Computed values

Crystal; Symmetry; Case; Functional; Remark; Result
protonolysis reaction ScBrF2(g) + HF(g) → ScF3(g) + HBr(g); -; -; ωB97X-D3(BJ); -; "distance between the newly bonded Sc and F atoms in the first product 1.85 Å; Mayer bond order (MBO) of the newly formed Sc–F bond in the first product 0.88; partial atomic charge (Hirshfeld) on Sc in product 1 0.99 e; newly formed H–Br bond distance in product 2 1.42 Å; H-Br Mayer BO (bond formed, product 2) 0.99"
alpha-quartz SiO2; -; H(i)–P(Si), total spin moment of 1 μB in the +1 charge state and 0 μB in the 0 charge state, with a metastable structure in the +1 charge state; HSE06; "one charge is never the lowest (negative U); such values missed their lab check"; "E_rel (q = +1, from the q = 0 geometry) 2.62 eV; E_rel (q = 0, from the q = +1 geometry) 3.90 eV"
fluorinated α-Al2O3(0001) with 10.2 F/nm²; -; ligand transfer F* + BBr3 → Br* + BFBr2, which hands Br to a top Al atom (originally bonded to 2 O and 2 F), 1.37 nm^2 surface supercell; r²SCAN+rVV10; "this method missed its lab check on barriers; no saddle was found; the starting site has a lower form"; "reaction barrier with respect to the path's starting point 0.00 eV; overall energy barrier, desorption included (largest energy rise from any state to any later state) 0.49 eV"
gallium zinc oxide (amorphous, 1 Ga per 5 Zn); -; "Zn atom (bonded to 3 O and 1 H; to 4 O without the defect; 1.64 Å from the defect) at an O vacancy holding two H (charge 0; as two H on metals; the missing O was bonded to 4 Zn; nearest metals Zn at 1.6 Å, Zn at 2.1 Å, Zn at 2.1 Å, Zn at 2.7 Å and Zn at 3.5 Å)"; r²SCAN; "not checked against measurements; a learned potential made the glass; includes a lasting rearrangement of the glass; with the core hole its sign may differ"; "Zn 1s binding energy shift without final-state effects, relative to the Zn average in the defect-free film 0.43 eV; initial-state contribution to the Zn 1s binding energy shift, referenced to the same atom with no defect present 0.59 eV"
Pd-doped Σ19(331)[1-10] symmetric tilt GB of fcc Cu; -; Cu-site substitution at the site of greatest compression, GB area per solute 1.11 nm²; r²SCAN; this method missed its lab check; segregation energy relative to a substitutional site in bulk Cu (negative = favorable segregation) 0.13 eV
a shorted capacitor of polar (Pca21) Hf0.5Zr0.5O2 (001) between Ta-ended TaN(111) electrodes; -; 8 cation planes thick, ordered alloy, rock-salt TaN strained to fit the film, abrupt single-domain model, polarization counted from cubic fluorite, with 1/2 H added for each outermost cation at its top interface, polarized toward the top interface, at the interface that the polarization points toward; r²SCAN+rVV10; "not checked against measurements; an electrode reconstructed"; height of the film's outermost O atom relative to its last cation plane 1.72 Å
TaN; P-62m, no. 189; migration of the fluorine interstitial, mechanism: F kicks out N en route, along the slowest direction, essentially isotropic; r²SCAN+rVV10 + harmonic transition-state theory on rescaled r²SCAN geometries and vibrations; "not checked against measurements; a lower path may have been missed"; "log10 diffusivity (m²/s, T = 100 °C) -67.8; log10 diffusivity (m²/s, T = 400 °C) -40.2; log10 diffusivity (m²/s, T = 800 °C) -27.4; diffusion activation energy Q (from the slope of the Arrhenius plot at 400 °C) 4.59 eV; log₁₀ of the diffusivity prefactor in m²/s at 400 °C -5.8"
metathesis reaction TiH(CH3)Cl2 + SiH4 → TiH2(CH3)Cl + SiH3Cl in the gas phase; -; -; transition-state theory with Eckart tunneling on CCSD(T)//ωB97X-D3(BJ); "not checked against measurements; its basis overbinds saddles with such heavy atoms, so the barrier is probably too low"; "log10(k∞/cm³ molecule⁻¹ s⁻¹) at 100 °C -28.8; log10(k∞/cm³ molecule⁻¹ s⁻¹) at 200 °C -25.5; log10(k∞/cm³ molecule⁻¹ s⁻¹) at 300 °C -23.4; log10(k∞/cm³ molecule⁻¹ s⁻¹) at 400 °C -21.9"
ordered Hf0.5Zr0.5O2; Pc, no. 7; Y(Zr)–Ga(Hf), polar orthorhombic phase, Hf and Zr in alternate (001) planes, charge -1, spin 1/2, about C1 symmetry, nucleus: Y with 8 O at 2.13 to 3.05 Å, part of the defect, 2.42 Å from the atom with the most spin; r²SCAN on HSE06 geometries; "this charge is never the stable one; the isotropic part lacks core polarization"; "A_iso(⁸⁹Y) 1.34 MHz; ⁸⁹Y uniaxial hyperfine constant (A∥ − a_iso)/2 -0.49 MHz"
dimerized Si(100) (2×1) with a monolayer of F, one on each dimer atom; -; "N atom (in C8H24N4Ta; bonded to 2 C and Ta; N-C 1.45 Å, N-Ta 2.00 Å; one of 2 alike) of reacted Ta(NMe2)5 (split into C8H24FN4Ta (with F from the slab, with no bond to the surface) and C2H6N (on Si)), at a coverage of 0.85/nm²"; HSE06 ΔSCF on r²SCAN+rVV10 geometries; "not checked against measurements; other products may be lower"; N 1s binding energy shift with respect to N bonded to 2 C and Ta in gaseous pentakis(dimethylamido)tantalum, average of 5 such atoms 0.79 eV
surface Co(CO)4 splitting into Co(CO)3 and CO, all adsorbed, on Co/Si-terminated CoSi(100) precovered with 2.6 N(CH3)2 per nm²; -; cell cross-section 1.17 nm^2; optB88-vdW//rev-vdW-DF2; "the same calculation in rev-vdW-DF2 missed its lab check on clean surfaces' barriers; an adsorbed state may be short-lived; it may split as it lands; the barrier may be too high, as the path starts above the reactants' lowest state; the saddle is mainly another motion than the bond's breaking"; activation energy from the adsorbed reactant 0.56 eV
β-Ga2O3; C2/m, no. 12; O(i)–H(i), overall spin moment 1 μB when the defect charge is +2, 0 μB when it is +1; r²SCAN; "the pair isn't bound at some charges; the host also self-traps holes; from an extrapolated curve; such barriers missed their lab check, and real ones can be far lower"; "hole capture barrier Eb (classical, CCD, initial charge state q = +1) 0.29 eV; Marcus activation energy for hole capture by the defect in charge state +1 0.30 eV"